Computed values

formula	case	method	remark	result
H-covered Si(001)-2×1	reaction AsH3(g) + H* → AsH2* + H2(g) (exchange with a surface group; the two bonds swap partners) at a surface Ge atom next to Si, 2.36 nm² cell	ωB97M-V//r2SCAN+rVV10	not checked against measurements	pre-reaction adsorption energy, negative when bound -0.24 eV; reaction energy with both reactants and products at infinite separation -0.44 eV; reaction energy ΔE, separated reactants → adsorbed products (before desorption) -0.49 eV; desorption energy of the gaseous product 0.04 eV
amorphous SiO2 with 4.1 OH per nm²	reaction [CH3O3S]* + Hf(NMe2)4 → NMe2* + [CH3O3S]Hf(NMe2)3 (Hf(NMe2)4 = tetrakis(dimethylamido)hafnium) at a full inhibitor layer of methanesulfonic acid (bound by MeSO3H + OH* → CH3SO3* + H2O; 3.4 per nm²), 1.45 nm² cell, gas at 10 Pa	transition-state theory on ωB97M-V//r2SCAN+rVV10	not checked against measurements; an unconfirmed saddle; one patch of a glass that a learned potential made; the separated products may be too high; the slab has a lower form; with estimated vibrations	log10 of the net rate per site in s⁻¹ at 150 °C, ignoring competing reactions -1.4; log10 of the net rate per site in s⁻¹ at 250 °C, ignoring competing reactions -2.2; log10 of the net rate per site in s⁻¹ at 350 °C, ignoring competing reactions -2.6
dissociative ionization of gaseous SbI₂ into SbI + I⁺ + 2 e⁻ by electron impact	-	B2GP-PLYP-D3(BJ)//ωB97X-D3(BJ)	not checked against measurements	thermodynamic threshold (T = 0 K) 12.33 eV
gaseous CH2Cl2	-	PBE0-D3(BJ)	-	permanent electric dipole moment 1.62 D; ε_HOMO -8.72 eV; theoretical ΔE_HOMO-LUMO 8.24 eV; E_ZPE 77.4 kJ mol⁻¹; S°_298 270 J/(mol K); harmonic frequency of the mode with the highest IR intensity 770 cm⁻¹